Computed values

r2SCAN meta-GGA predicts that the CaNi2Ga2(103) surface (#139) has an electron work function of 3.87 eV.